Computed values

Compound	Case	Theory	Shortest Al-Ru distance [Å]	Bader charge of the Al solute [e]	Expansion normal to the boundary, relative to the clean one [Å]
Al at the (11-22)[1-100] symmetric tilt grain boundary in hcp Ru	substituting for Ru, 4.23 solute atoms per nm²	DFT (r2SCAN)	2.62	2.01	0.00